crystal & case & method & remark & IR band intensity per simulation cell (electric field along the surface normal) [km/mol] \\
\hline
OH-terminated α-cristobalite SiO$_2$(101) with 4.9 single Si-OH groups per nm² & band of the umbrella of CH3 bonded to C (one mode per cell) at the reacting site before the step O-Hf(NEtMe)(OH)2* + H2O → O-Hf(OH)3* + HNEtMe (earlier: Hf(NEtMe)4 binds at O-H and loses NEtMe as HNEtMe, then H2O replaces the grafted group's NEtMe with OH, releasing HNEtMe (twice)), supercell cross-section 1.6 nm² & rev-vdW-DF2 & not checked against measurements & 0.0 \\
(110)-oriented silicon with hydrogen surface termination outside the reaction site & band of the scissor of BH2 bonded to Ge (one mode per cell) at the reacting site after the step BH3(g) → BH2* + H* (at two bonded surface atoms (bare Ge and bare Ge)), supercell cross-section 1.3 nm² & r²SCAN+rVV10 & not checked against measurements; the product may have lower forms & 15 \\